{"formula": "WRu5Ga4", "sg": "P4/mmm", "xc": "r2SCAN meta-GGA", "400–700 nm absorption cross section per volume of a sphere in water in the small-particle limit [μm²/μm³]": 12, "700–1350 nm absorption cross section per volume of a sphere in water in the small-particle limit [μm²/μm³]": 7.5}
{"formula": "Rh2PdIn4", "sg": "I4/mmm, No. 139", "xc": "r2SCAN meta-GGA", "400–700 nm absorption cross section per volume of a sphere in water in the small-particle limit [μm²/μm³]": 23, "700–1350 nm absorption cross section per volume of a sphere in water in the small-particle limit [μm²/μm³]": 8.2}
{"formula": "Sr3La2N4", "sg": "C2/m, No. 12", "xc": "r2SCAN meta-GGA", "400–700 nm absorption cross section per volume of a sphere in water in the small-particle limit [μm²/μm³]": 11, "700–1350 nm absorption cross section per volume of a sphere in water in the small-particle limit [μm²/μm³]": 4.8}
{"formula": "Hg4Te2SeS", "sg": "I-42m, No. 121", "xc": "r2SCAN+rVV10", "400–700 nm absorption cross section per volume of a sphere in water in the small-particle limit [μm²/μm³]": 11, "700–1350 nm absorption cross section per volume of a sphere in water in the small-particle limit [μm²/μm³]": 3.0}
{"formula": "TmOsB2", "sg": "Pnma", "xc": "r2SCAN meta-GGA", "400–700 nm absorption cross section per volume of a sphere in water in the small-particle limit [μm²/μm³]": 12, "700–1350 nm absorption cross section per volume of a sphere in water in the small-particle limit [μm²/μm³]": 4.6}
{"formula": "CaYS2", "sg": "P6_3/mmc, No. 194", "xc": "r2SCAN meta-GGA", "400–700 nm absorption cross section per volume of a sphere in water in the small-particle limit [μm²/μm³]": 19, "700–1350 nm absorption cross section per volume of a sphere in water in the small-particle limit [μm²/μm³]": 29}
{"formula": "Zr2TiAgN", "sg": "P4/mmm, No. 123", "xc": "r2SCAN meta-GGA", "400–700 nm absorption cross section per volume of a sphere in water in the small-particle limit [μm²/μm³]": 16, "700–1350 nm absorption cross section per volume of a sphere in water in the small-particle limit [μm²/μm³]": 5.1}
{"formula": "LaCu5Al7", "sg": "Imm2", "xc": "r2SCAN meta-GGA", "400–700 nm absorption cross section per volume of a sphere in water in the small-particle limit [μm²/μm³]": 10, "700–1350 nm absorption cross section per volume of a sphere in water in the small-particle limit [μm²/μm³]": 4.0}
{"formula": "Y5Ta2O12", "sg": "C2/m, No. 12", "xc": "r2SCAN meta-GGA", "400–700 nm absorption cross section per volume of a sphere in water in the small-particle limit [μm²/μm³]": 0.52, "700–1350 nm absorption cross section per volume of a sphere in water in the small-particle limit [μm²/μm³]": 8.1}
{"formula": "Y2ScZn3", "sg": "P4/mmm, No. 123", "xc": "r2SCAN meta-GGA", "400–700 nm absorption cross section per volume of a sphere in water in the small-particle limit [μm²/μm³]": 16, "700–1350 nm absorption cross section per volume of a sphere in water in the small-particle limit [μm²/μm³]": 6.7}
{"formula": "Mg5Ag", "sg": "Cm, No. 8", "xc": "r2SCAN meta-GGA", "400–700 nm absorption cross section per volume of a sphere in water in the small-particle limit [μm²/μm³]": 5.5, "700–1350 nm absorption cross section per volume of a sphere in water in the small-particle limit [μm²/μm³]": 1.6}
{"formula": "Rh5Ge3", "sg": "Pbam, No. 55", "xc": "r2SCAN meta-GGA", "400–700 nm absorption cross section per volume of a sphere in water in the small-particle limit [μm²/μm³]": 15, "700–1350 nm absorption cross section per volume of a sphere in water in the small-particle limit [μm²/μm³]": 4.0}
{"formula": "ordered V2W0.5Mo2.5", "sg": "P4/mmm, No. 123", "xc": "r2SCAN meta-GGA", "400–700 nm absorption cross section per volume of a sphere in water in the small-particle limit [μm²/μm³]": 10, "700–1350 nm absorption cross section per volume of a sphere in water in the small-particle limit [μm²/μm³]": 3.9}
{"formula": "Zr2PtAuAl2", "sg": "P-6m2, No. 187", "xc": "r2SCAN meta-GGA", "400–700 nm absorption cross section per volume of a sphere in water in the small-particle limit [μm²/μm³]": 15, "700–1350 nm absorption cross section per volume of a sphere in water in the small-particle limit [μm²/μm³]": 5.7}
{"formula": "RuZn3", "sg": "I4/mmm, No. 139", "xc": "r2SCAN meta-GGA", "400–700 nm absorption cross section per volume of a sphere in water in the small-particle limit [μm²/μm³]": 13, "700–1350 nm absorption cross section per volume of a sphere in water in the small-particle limit [μm²/μm³]": 5.2}
{"formula": "Rh5Zn4Sn", "sg": "P4/mmm, No. 123", "xc": "r2SCAN meta-GGA", "400–700 nm absorption cross section per volume of a sphere in water in the small-particle limit [μm²/μm³]": 19, "700–1350 nm absorption cross section per volume of a sphere in water in the small-particle limit [μm²/μm³]": 6.7}
{"formula": "BaPtAgIn", "sg": "R3m", "xc": "r2SCAN meta-GGA", "400–700 nm absorption cross section per volume of a sphere in water in the small-particle limit [μm²/μm³]": 31, "700–1350 nm absorption cross section per volume of a sphere in water in the small-particle limit [μm²/μm³]": 6.9}
{"formula": "Y3TaPd12", "sg": "P4/mmm, No. 123", "xc": "r2SCAN meta-GGA", "400–700 nm absorption cross section per volume of a sphere in water in the small-particle limit [μm²/μm³]": 8.8, "700–1350 nm absorption cross section per volume of a sphere in water in the small-particle limit [μm²/μm³]": 2.6}
{"formula": "Ba2Pt3ZnSn4", "sg": "P-4m2, No. 115", "xc": "r2SCAN meta-GGA", "400–700 nm absorption cross section per volume of a sphere in water in the small-particle limit [μm²/μm³]": 26, "700–1350 nm absorption cross section per volume of a sphere in water in the small-particle limit [μm²/μm³]": 6.2}
{"formula": "HfRh4Ga3", "sg": "P4/mmm", "xc": "r2SCAN meta-GGA", "400–700 nm absorption cross section per volume of a sphere in water in the small-particle limit [μm²/μm³]": 11, "700–1350 nm absorption cross section per volume of a sphere in water in the small-particle limit [μm²/μm³]": 5.7}
{"formula": "Sr3Ir4Ga2", "sg": "C2/m, No. 12", "xc": "r2SCAN meta-GGA", "400–700 nm absorption cross section per volume of a sphere in water in the small-particle limit [μm²/μm³]": 14, "700–1350 nm absorption cross section per volume of a sphere in water in the small-particle limit [μm²/μm³]": 5.8}
{"formula": "NbCuIn2", "sg": "P4/mmm, No. 123", "xc": "r2SCAN meta-GGA", "400–700 nm absorption cross section per volume of a sphere in water in the small-particle limit [μm²/μm³]": 11, "700–1350 nm absorption cross section per volume of a sphere in water in the small-particle limit [μm²/μm³]": 6.1}
{"formula": "MnFeRhSi", "sg": "F-43m, No. 216", "xc": "r2SCAN meta-GGA", "400–700 nm absorption cross section per volume of a sphere in water in the small-particle limit [μm²/μm³]": 11, "700–1350 nm absorption cross section per volume of a sphere in water in the small-particle limit [μm²/μm³]": 5.1}
{"formula": "LaNiCuGaSn", "sg": "P4/nmm, No. 129", "xc": "r2SCAN meta-GGA", "400–700 nm absorption cross section per volume of a sphere in water in the small-particle limit [μm²/μm³]": 20, "700–1350 nm absorption cross section per volume of a sphere in water in the small-particle limit [μm²/μm³]": 6.3}
{"formula": "BaTiIr", "sg": "P4/nmm, No. 129", "xc": "r2SCAN meta-GGA", "400–700 nm absorption cross section per volume of a sphere in water in the small-particle limit [μm²/μm³]": 20, "700–1350 nm absorption cross section per volume of a sphere in water in the small-particle limit [μm²/μm³]": 6.2}
{"formula": "CsCl-type LaMg", "xc": "r2SCAN meta-GGA", "400–700 nm absorption cross section per volume of a sphere in water in the small-particle limit [μm²/μm³]": 20, "700–1350 nm absorption cross section per volume of a sphere in water in the small-particle limit [μm²/μm³]": 4.5}
{"formula": "HoNiSb2", "sg": "P4/nmm, No. 129", "xc": "r2SCAN meta-GGA", "400–700 nm absorption cross section per volume of a sphere in water in the small-particle limit [μm²/μm³]": 18, "700–1350 nm absorption cross section per volume of a sphere in water in the small-particle limit [μm²/μm³]": 6.1}
{"formula": "NbV2Si", "sg": "Cmcm, No. 63", "xc": "r2SCAN meta-GGA", "400–700 nm absorption cross section per volume of a sphere in water in the small-particle limit [μm²/μm³]": 11, "700–1350 nm absorption cross section per volume of a sphere in water in the small-particle limit [μm²/μm³]": 4.3}
{"formula": "ZrRu5Al4", "sg": "P4/mmm, No. 123", "xc": "r2SCAN meta-GGA", "400–700 nm absorption cross section per volume of a sphere in water in the small-particle limit [μm²/μm³]": 15, "700–1350 nm absorption cross section per volume of a sphere in water in the small-particle limit [μm²/μm³]": 9.8}
{"formula": "ScCu3", "sg": "R-3m, No. 166", "xc": "r2SCAN meta-GGA", "400–700 nm absorption cross section per volume of a sphere in water in the small-particle limit [μm²/μm³]": 23, "700–1350 nm absorption cross section per volume of a sphere in water in the small-particle limit [μm²/μm³]": 4.5}
{"formula": "La2NiRuB2N2", "sg": "P-4m2", "xc": "r2SCAN meta-GGA", "400–700 nm absorption cross section per volume of a sphere in water in the small-particle limit [μm²/μm³]": 18, "700–1350 nm absorption cross section per volume of a sphere in water in the small-particle limit [μm²/μm³]": 7.8}
{"formula": "Ag6GeO4(SeO4)", "sg": "I4_1/amd, No. 141", "xc": "r2SCAN meta-GGA", "400–700 nm absorption cross section per volume of a sphere in water in the small-particle limit [μm²/μm³]": 5.8, "700–1350 nm absorption cross section per volume of a sphere in water in the small-particle limit [μm²/μm³]": 1.5}